Computed values

According to r²SCAN+rVV10, the reaction O-InMe2* + OH → O-InMe(OH)* + Me (ligand's substitution by a radical; following O-H* + InMe3 → O-InMe2* + CH4; the grafted In is bonded to one O and one OH of the surface) on α-cristobalite SiO2(101) with 4.9 single silanols per nm² (1.63 nm² cell) (remark: not checked against measurements; an electron probably moves, or a bond changes, on adsorption; the surface has already gained unpaired spins) has an adsorption energy before reaction (negative if bound) of -1.56 eV.
At the RPBE//r²SCAN+rVV10 level, the reaction Si-H* + Si3H8 → Si-SiH2(SiH3)* + SiH4 (ligand exchange on a hydrogen-ended surface) on Si(100)-2×1 slab with the dangling bond of every dimer atom saturated by one H (simulation box cross-sectional area: 1.18 nm2) (remark: not checked against measurements) shows an adsorption energy before reaction (negative if bound) of 0.43 eV, a reaction energy (from the separated reactants to the separated products) of 0.09 eV, a reaction energy (from the separated reactants to the adsorbed products, before desorption) of 0.34 eV and a desorption energy of the gaseous product of -0.24 eV.
At the r²SCAN+rVV10 level, the etch step (*Si)3CH + NF2(g) → (*Si)3C• + NHF2(g) (NF2• taking H) on 4H-SiC(000-1) slab whose top-layer C atoms are each capped with a single H (simulation box with 0.98 nm² in-plane area) (remark: not checked against measurements; on the hexagonally stacked one of this polytype's two terraces) shows an adsorption energy before reaction (negative if bound) of -0.14 eV and a reaction energy (from the separated reactants to the separated products) of 1.14 eV.
At the r²SCAN+rVV10 level, the reaction N-H* + SiH3Me → N-SiH2Me* + H2 (first ligand exchange) on β-Si3N4(0001) terminated with 6.0 NH2 and 6.0 NH groups per nm² (simulation box cross-sectional area: 1.50 nm2) (remark: not checked against measurements) shows an adsorption energy before reaction (negative if bound) of -0.30 eV, a reaction energy (from the separated reactants to the separated products) of -0.68 eV, a reaction energy (from the separated reactants to the adsorbed products, before desorption) of -0.70 eV and a desorption energy of the gaseous product of 0.02 eV.
At the HSE06-D3(BJ)//r²SCAN+rVV10 level, the reaction O-Zr(C5H5)(NMe2)2* + O3 → O-Zr(C5H5)(NMe2)(NMeCH2-OOOH)* (oxidant's insertion; following O-H* + ZrCp(NMe2)3 → O-Zr(C5H5)(NMe2)2* + HNMe2; the grafted Zr is bonded to two O of the surface) on hydroxylated monoclinic ZrO2(-111), with 4.5 bridging OH per nm² (1.33 nm² cell) (remark: not checked against measurements; an electron probably moves on adsorption; the surface has already gained unpaired spins) shows an adsorption energy before reaction (negative if bound) of -1.02 eV.
According to RPBE//r²SCAN+rVV10, the reaction CBr4(g) → CBr3* + Br* (dissociative adsorption; CBr3 goes to the Sb atom and Br to the In atom) at two bonded surface atoms (bare In and bare Sb) on clean (110) face of InSb (slab model with a 1.80 nm² lateral cell) (remark: not checked against measurements) has an adsorption energy before reaction (negative if bound) of 0.07 eV and a reaction energy (from the separated reactants to the product) of -1.02 eV.
According to RPBE//r²SCAN+rVV10, the reaction O-GaEt2* + H2O → O-GaEt(OH)* + C2H6 (co-reactant's ligand exchange; following O-H* + GaEt3 → O-GaEt2* + C2H6; the grafted Ga is bonded to one O and one OH of the surface) on bixbyite-structure In2O3(111) surface hydroxylated with 3.4 bridge-bonded OH per nm² (slab model with a 1.78 nm² lateral cell) (remark: not checked against measurements) has an adsorption energy before reaction (negative if bound) of -0.42 eV, a reaction energy (from the separated reactants to the separated products) of -0.91 eV, a reaction energy (from the separated reactants to the separated products, at the best site found) of -1.43 eV, a reaction energy (from the separated reactants to the adsorbed products, before desorption) of -0.70 eV and a desorption energy of the gaseous product of -0.21 eV.
At the ωB97M-V//r²SCAN+rVV10 level, the reaction Ga(C2H5)3(g) → Ga(C2H5)2* + C2H5* (dissociative adsorption; Ga(C2H5)2 goes to the P atom and C2H5 to the In atom) at two bonded surface atoms (bare In and bare P) on adsorbate-free InP(111)A in its (2×2) phase (slab model with a 1.80 nm² lateral cell) (remark: not checked against measurements) shows an adsorption energy before reaction (negative if bound) of -1.05 eV and a reaction energy (from the separated reactants to the product) of -1.59 eV.
At the HSE06-D3(BJ)//r²SCAN+rVV10 level, the etch step (*Ge)2(*GeH)Ge• + CHF3(g) → (*Ge)2(*GeH)GeF + CHF2(g) (the dangling bond taking F from CHF3) on H-Ge(100) surface (2×1, 1 H on each dimer atom) (simulation box with 1.28 nm² in-plane area) (remark: not checked against measurements) shows an adsorption energy before reaction (negative if bound) of -0.18 eV, a reaction energy (from the separated reactants to the separated products) of 0.70 eV, a reaction energy (from the separated reactants to the adsorbed products, before desorption) of 0.53 eV and a desorption energy of the gaseous product of 0.18 eV.
At the r²SCAN+rVV10 level, the etch step Cl2(g) → Cl (on 1 Ge) + Cl (on 1 O) (Cl2 breaking its Cl-Cl bond) on bare rutile GeO2(110) (1.07 nm² cell) (remark: not checked against measurements; sensitive to the slab's thickness) shows an adsorption energy before reaction (negative if bound) of -0.60 eV and a reaction energy (from the separated reactants to the product) of -0.74 eV.
At the HSE06-D3(BJ)//r²SCAN+rVV10 level, the etch step CHF3(g) → CHF2 (on 1 As) + F (on 1 Ga) (CHF3 breaking its C-F bond) on bare (110) surface of GaAs (simulation box with 1.35 nm² in-plane area) (remark: not checked against measurements) shows an adsorption energy before reaction (negative if bound) of -0.27 eV and a reaction energy (from the separated reactants to the product) of -0.56 eV.
At the rev-vdW-DF2//r²SCAN+rVV10 level, the ligand transfer O* + BBr3 → O-BBr2* + Br*, which hands Br to a top Hf atom (originally bonded to 5 O) on adsorbate-free amorphous HfO2 (periodic surface cell, 1.19 nm² in area) (remark: not checked against measurements; one patch of a glass that a learned potential made) shows an adsorption energy before reaction (negative if bound) of -2.13 eV and a reaction energy (from the separated reactants to the product) of -3.17 eV.
According to HSE06-D3(BJ)//r²SCAN+rVV10, the reaction O-H* + SiI4 → O-SiI3* + HI (first ligand exchange) on hydroxylated α-Al2O3(0001) (15.3 bridging OH nm⁻²) (simulation box cross-sectional area: 1.37 nm2) (remark: not checked against measurements) has an adsorption energy before reaction (negative if bound) of -0.92 eV, a reaction energy (from the separated reactants to the separated products) of -0.64 eV, a reaction energy (from the separated reactants to the separated products, at the best site found) of -0.98 eV, a reaction energy (from the separated reactants to the adsorbed products, before desorption) of -1.19 eV and a desorption energy of the gaseous product of 0.55 eV.
According to HSE06-D3(BJ)//r²SCAN+rVV10, the etch step Cl2(g) → Cl (on 1 O) + Cl (on 2 Ga), with the surface's O-Ga formed (Cl2 breaking its Cl-Cl bond) on clean (010)-oriented β-Ga2O3 surface (simulation box with 1.37 nm² in-plane area) (remark: not checked against measurements; the surface is metastable, as it has a lower form) has an adsorption energy before reaction (negative if bound) of -0.69 eV and a reaction energy (from the separated reactants to the product) of -1.61 eV.
According to ωB97M-V//r²SCAN+rVV10, the reaction O-AlMe(OiPr)* + H2O → O-Al(OH)(OiPr)* + CH4 (co-reactant's ligand exchange; following O-H* + AlMe2(OiPr) → O-AlMe(OiPr)* + CH4; the grafted Al is bonded to one O and one OH of the surface) on hydroxylated h-La2O3(0001) with 10.0 OH/nm² (slab model with a 1.20 nm² lateral cell) (remark: not checked against measurements) has an adsorption energy before reaction (negative if bound) of -0.70 eV, a reaction energy (from the separated reactants to the separated products) of -1.55 eV, a reaction energy (from the separated reactants to the adsorbed products, before desorption) of -1.75 eV and a desorption energy of the gaseous product of 0.20 eV.
At the RPBE//r²SCAN+rVV10 level, the ligand transfer F* + NbCl5 → Cl* + NbFCl4, which hands Cl to a top Ga atom (originally bonded to 5 F) on GaF3(01-12) at its fivefold site (2.01 nm² cell) (remark: not checked against measurements) shows an adsorption energy before reaction (negative if bound) of -0.20 eV.
According to HSE06-D3(BJ)//r²SCAN+rVV10, the ligand transfer O* + Hacnac → O-H* + acnac* (acnac = 4-iminopent-2-en-2-olate), which hands acnac to a top Ti atom (originally bonded to 5 O) on adsorbate-free rutile-type TiO2(110) (periodic surface cell, 1.15 nm² in area) (remark: not checked against measurements; sensitive to the slab's thickness) has an adsorption energy before reaction (negative if bound) of -2.13 eV and a reaction energy (from the separated reactants to the product) of -1.87 eV.
At the rev-vdW-DF2//r²SCAN+rVV10 level, the reaction Si2Cl6 → SiCl3* + SiCl3* (dissociative adsorption; SiCl3 = trichlorosilyl) on (110) face of molybdenum with 0.5 monolayer of atomic oxygen in a (2×1) superstructure on threefold-coordinated hollow sites (slab model with a 1.12 nm² lateral cell) (remark: not checked against measurements) shows an adsorption energy before reaction (negative if bound) of -0.61 eV and a reaction energy (from the separated reactants to the product, at the best site found) of -1.95 eV.
At the r²SCAN+rVV10 level, the reaction Ti(NMe2)4 → Ti(NMe2)3* + NMe2* (dissociative adsorption) on bare Ni(111) (0.83 nm² cell) (remark: not checked against measurements) shows an adsorption energy before reaction (negative if bound) of -2.46 eV, a reaction energy (from the separated reactants to the product) of -2.43 eV and a reaction energy (from the separated reactants to the product, at the best site found) of -2.49 eV.
At the RPBE//r²SCAN+rVV10 level, the reaction H2 → H* + H* (dissociative adsorption) on bare MgO(100) surface (slab model with a 1.41 nm² lateral cell) (remark: not checked against measurements) shows an adsorption energy before reaction (negative if bound) of 0.05 eV.
At the HSE06-D3(BJ)//r²SCAN+rVV10 level, the ligand transfer F* + CCl4 → Cl* + CFCl3, which hands Cl to a top La atom (originally bonded to 9 F) on LaF3(0001) (1.33 nm² cell) (remark: not checked against measurements) shows an adsorption energy before reaction (negative if bound) of -0.61 eV.